Computed values

crystal  space group  functional  result
Ti2NiPt2CuZn2  P-4m2  DFT-r2SCAN  quadrupole coupling size (Ni) 1.53 MHz; highest NQR line (Ni) 0.766 MHz; field gradient Vzz (Cu) -0.03 ×10²¹ V/m²; field gradient Vzz (Zn) -0.35 ×10²¹ V/m²; field gradient's asymmetry (Zn) 0.72; quadrupole coupling size (Zn) 1.02 MHz
vanadium sulfide VS  P-6m2  DFT-r2SCAN  quadrupole coupling size (S) 0.550 MHz; highest NQR line (S) 0.303 MHz
intermetallic Sc4Pd2CuZn  R-3m  DFT-r2SCAN  quadrupole coupling size (Zn) 1.83 MHz; highest NQR line (Zn) 0.550 MHz
rubidium cobalt plutonium oxide Rb2CoPu3O12  P-1  r²SCAN+U  quadrupole coupling size (Co) 45.3 MHz; highest NQR line (Co) 9.37 MHz
HfZr2Fe3  P4/mmm  DFT-r2SCAN  quadrupole coupling size (Zr) 3.55 MHz; highest NQR line (Zr) 1.07 MHz
intermetallic La2ScAg3Sn4  P-4m2  DFT-r2SCAN  quadrupole coupling size (Sc) 6.56 MHz; highest NQR line (Sc) 1.41 MHz
MoO2F2  Cmcm  r²SCAN+rVV10  quadrupole coupling size (O) 1.42 MHz; highest NQR line (O) 0.422 MHz; field gradient Vzz (F) 9.49 ×10²¹ V/m²; field gradient's asymmetry (F) 0.04
KNaPo5  Cm  r²SCAN+rVV10  quadrupole coupling size (Na) 0.750 MHz; highest NQR line (Na) 0.399 MHz
C10H4Cl4N2O2  C2/c  r²SCAN+rVV10  quadrupole coupling size (N) 3.93 MHz; highest NQR line (N) 3.01 MHz
calcium scandium neptunium oxide CaScNpO6  P-31c  DFT-r2SCAN  quadrupole coupling size (O) 1.86 MHz; highest NQR line (O) 0.556 MHz
barium magnesium uranium sulfide Ba3MgUS6  R-3c  r²SCAN+rVV10  quadrupole coupling size (Mg) 2.24 MHz; highest NQR line (Mg) 0.672 MHz; field gradient Vzz (S) -0.36 ×10²¹ V/m²; field gradient's asymmetry (S) 0.95; quadrupole coupling size (S) 0.599 MHz; highest NQR line (S) 0.342 MHz
barium scandium titanium oxide Ba3ScTi2O9  P-3m1  DFT-r2SCAN  quadrupole coupling size (Ti) 2.03 MHz; highest NQR line (Ti) 0.436 MHz
KCuHg2Cl8  P-1  r²SCAN+rVV10  quadrupole coupling size (Cu) 89.4 MHz; highest NQR line (Cu) 44.7 MHz
Hf3Ru3Ge2Si  P-62m  DFT-r2SCAN  quadrupole coupling size (Ru) 18.7 MHz; highest NQR line (Ru) 5.36 MHz; field gradient Vzz (Ge) -2.33 ×10²¹ V/m²; field gradient's asymmetry (Ge) 0.00; quadrupole coupling size (Ge) 11.1 MHz; highest NQR line (Ge) 1.84 MHz
intermetallic ZrCuZn3  P21/m  DFT-r2SCAN  quadrupole coupling size (Cu) 10.6 MHz; highest NQR line (Cu) 5.28 MHz
gadolinium ruthenium oxide Gd2Ru2O7  Fd-3m  DFT-r2SCAN  quadrupole coupling size (Ru) 182 MHz; highest NQR line (Ru) 54.7 MHz
vanadium manganese boride VMnB2  Pnma  DFT-r2SCAN  quadrupole coupling size (Mn) 36.0 MHz; highest NQR line (Mn) 10.5 MHz
chalcopyrite In0.5Ga0.5P  I-42d  DFT-r2SCAN  quadrupole coupling size (Ga) 2.68 MHz; highest NQR line (Ga) 1.34 MHz; field gradient Vzz (P) -0.37 ×10²¹ V/m²; field gradient's asymmetry (P) 0.05
intermetallic La3RuAl  P-1  DFT-r2SCAN  quadrupole coupling size (Al) 3.83 MHz; highest NQR line (Al) 1.07 MHz
actinium nickel manganese oxide Ac2NiMnO6  C2/m  r²SCAN+U  quadrupole coupling size (Mn) 0.673 MHz; highest NQR line (Mn) 0.193 MHz; field gradient Vzz (Ac) -3.57 ×10²¹ V/m²; field gradient's asymmetry (Ac) 1
intermetallic SrMgRh2Ga2  P-3m1  DFT-r2SCAN  quadrupole coupling size (Ga) 13.6 MHz; highest NQR line (Ga) 6.81 MHz
calcium indium zirconium oxide CaIn2ZrO6  R3  DFT-r2SCAN  quadrupole coupling size (Zr) 23.0 MHz; highest NQR line (Zr) 6.89 MHz
Mg2Co3CrS8  R-3m  DFT-r2SCAN  quadrupole coupling size (Co) 14.5 MHz; highest NQR line (Co) 2.86 MHz; field gradient Vzz (Cr) -1.86 ×10²¹ V/m²; field gradient's asymmetry (Cr) 0.00; quadrupole coupling size (Cr) 6.75 MHz; highest NQR line (Cr) 3.37 MHz
intermetallic CaPd2Ag10  Fmmm  DFT-r2SCAN  quadrupole coupling size (Pd) 78.0 MHz; highest NQR line (Pd) 21.5 MHz
C18H11BrN3O4Re  P-1  r²SCAN+rVV10  quadrupole coupling size (Br) 181 MHz; highest NQR line (Br) 91.5 MHz
CaLaIr  Pnma  DFT-r2SCAN  quadrupole coupling size (La) 31.4 MHz; highest NQR line (La) 6.16 MHz
KScGe2Cl8  P-1  r²SCAN+rVV10  quadrupole coupling size (Sc) 21.5 MHz; highest NQR line (Sc) 4.61 MHz; field gradient Vzz (Ge) -14.5 ×10²¹ V/m²; field gradient's asymmetry (Ge) 0.20; quadrupole coupling size (Ge) 68.7 MHz; highest NQR line (Ge) 11.4 MHz
intermetallic Ca2MgIn  Cmcm  DFT-r2SCAN  quadrupole coupling size (Mg) 6.50 MHz; highest NQR line (Mg) 1.90 MHz; field gradient Vzz (In) -3.83 ×10²¹ V/m²; field gradient's asymmetry (In) 0.51; quadrupole coupling size (In) 71.5 MHz; highest NQR line (In) 11.7 MHz
ordered Hf4.5Ti0.5In  P4/mmm  DFT-r2SCAN  quadrupole coupling size (In) 48.8 MHz; highest NQR line (In) 8.14 MHz
sodium lithium neptunium chloride Na2LiNpCl8  P2/m  r²SCAN+U  quadrupole coupling size (Li) 0.311 MHz; highest NQR line (Li) 0.156 MHz
C13H9F2NO  P-1  r²SCAN+rVV10  quadrupole coupling size (N) 3.69 MHz; highest NQR line (N) 2.99 MHz
ordered Zr0.5Ti0.5In  P4/mmm  DFT-r2SCAN  quadrupole coupling size (Ti) 13.9 MHz; highest NQR line (Ti) 2.96 MHz; field gradient Vzz (In) -14.1 ×10²¹ V/m²; field gradient's asymmetry (In) 0.26; quadrupole coupling size (In) 263 MHz; highest NQR line (In) 43.6 MHz